Computed values

HSE06 gives CaAu2Sn7 (space group I4/mmm) (+2.25% uniaxial strain along [001]) an atomic volume of 26.4 Å³/atom.
LDA gives tetragonal Na4SeO5 (space group I4, tetragonal) (on the lattice of Na4TeO5) an electron effective mass of 0.48 m₀.
LDA gives monoclinic HgCd2S2Te (space group Cm, monoclinic) an atomic volume of 26.4 Å³/atom.
MACE-MPA-0 (machine-learned potential) predicts that trigonal NiPd4Co5 (space group P3m1, trigonal) has a heat of formation of 0.09 eV/atom.
PBEsol predicts that orthorhombic ZnAg2SiS2Te2 (space group Fmm2, orthorhombic) has an atomic volume of 24.4 Å³/atom.
PBEsol gives cubic Ag7Ir (space group Fm-3m, cubic) (at 12 GPa) an electronic density of states near the Fermi level (within about 0.2 eV) of 0.409 states/eV per atom.
PBEsol predicts that rhombohedral Co3Ge2S2 (space group R-3m, rhombohedral) has a lattice parameter a of 5.107 Å, a unit cell dimension c of 12.30 Å, a ρ of 6.923 g cm⁻³ and a mean nearest-neighbour distance of 2.244 Å.
mBJ gives rhombohedral MoIn6O12 (space group R-3, rhombohedral) (remark: doubtful) an electron effective mass of 4.06 m₀.
HISS gives WPt3 (space group R-3m) an electronic density of states near the Fermi level (within about 0.2 eV) of 0.522 states/eV per atom, a G_VRH of 44.02 GPa, an aggregate Young's modulus Y (VRH) of 125.9 GPa, a c11 of 393.1 GPa, a c12 of 352.2 GPa and a c13 of 178.7 GPa.
HSE12s predicts that orthorhombic AuLaCa2Se4 (space group Cmmm, orthorhombic) has a calculated E_gap of 1.74 eV.
PBEsol gives ScRuCuSn (space group F-43m) (remark: without LO-TO splitting) a highest-frequency Γ mode without LO–TO splitting of 238 cm-1.
PET-OMat-S (machine-learned potential) predicts that Ta5Ni (space group C2/m) has a heat of formation of -0.04 eV/atom.
r2SCAN gives monoclinic Ti2ZrHfO8 (space group Cm, monoclinic) a calculated E_gap of 3.14 eV.
r2SCAN predicts that YAgTe2 (space group P-3m1) has a G_VRH of 18.59 GPa, an aggregate Young's modulus Y (VRH) of 49.74 GPa, a c11 of 82.33 GPa, a c12 of 36.36 GPa and a c13 of 34.78 GPa.
PBEsol predicts that monoclinic Pb2La5O12 (space group C2/m, monoclinic) has an electronic density of states near the Fermi level (within about 0.4 eV) of 0.918 states/eV per atom.
rSCAN gives orthorhombic NbTlF8 (space group Amm2, orthorhombic) (remark: doubtful: it includes the strain energy of another functional's geometry) a heat of formation of -2.69 eV/atom.
PBEsol gives hexagonal AlNiPdTi (space group P-6m2, hexagonal) (-2% biaxial strain in the (10-10) plane) (remark: doubtful: the differences between the cells may be largely numerical noise or rounding) an electronic density of states near the Fermi level (within about 0.2 eV) of 0.713 states/eV per atom.
MS-B86bl predicts that tetragonal Hf4CO (space group I41md, tetragonal) (remark: doubtful: it includes the strain energy of another functional's geometry) has a heat of formation of -1.17 eV/atom.
N12 predicts that RbPbBi (space group P63mc) (+3% biaxial strain in the (11-20) plane) has a strain energy per atom of 6.222 meV atom⁻¹ and an avg. in-plane stress (+ = tension) of 0.776 GPa.
LDA gives monoclinic TaMnSe3 (space group P21/m, monoclinic) an electronic density of states near the Fermi level (within about 0.2 eV) of 0.568 states/eV per atom and a max. atomic spin moment ms of 3.183 μ_B.
mBEEF gives C13H6Cl2N3O2 (space group P21/c) (-4.5% biaxial strain in the (001) plane) a calculated E_gap of 0.90 eV.
mBEEF predicts that tetragonal WTiGe (space group P4/nmm, tetragonal) has an electronic density of states near the Fermi level (within about 0.2 eV) of 0.687 states/eV per atom.
SCAN gives L12 GaFe3 (space group Pm-3m, cubic) (+2% uniaxial strain along [110]) a magnetic moment per atom of 1.82 Bohr magnetons per atom.
optB88-vdW gives tetragonal Zn2Ba2AsSbF2 (space group P4mm, tetragonal) (remark: doubtful: it includes the strain energy of another functional's geometry) a heat of formation of -2.03 eV/atom.
PBEsol+SOC gives tetragonal CoIrFe4Ge2 (space group P-4m2, tetragonal) a magnetic moment per atom of 1.24 Bohr magnetons per atom.
HSE06 gives monoclinic Sn2Ca4S3O5 (space group Pm, monoclinic) (-1% biaxial strain in the (001) plane) a calculated min. direct gap of 1.921 eV, a strain energy per atom of 1.897 meV atom⁻¹ and an avg. in-plane stress (+ = tension) of -1.604 GPa.
r²SCANh gives tetragonal YCuS2 (space group P-4m2, tetragonal) a calculated E_gap of 2.33 eV.
EAM (force field) predicts that tetragonal Cu5Co4 (space group I4/mmm, tetragonal) has a bulk modulus K of 134 GPa.
PBEsol predicts that K2MoBr5I (space group I4mm) has a magnetic moment per atom of 0.22 Bohr magnetons per atom.
LDA predicts that tetragonal Zn4ScAs2 (space group P42/mnm, tetragonal) has a calculated E_gap of 0.00 eV.
HSEsol gives Al6NP4As (space group P3m1) a calculated min. direct gap of 0.977 eV.
LDA predicts that Sn2PtS6 (space group P-3m1) has a calculated E_gap of 0.67 eV.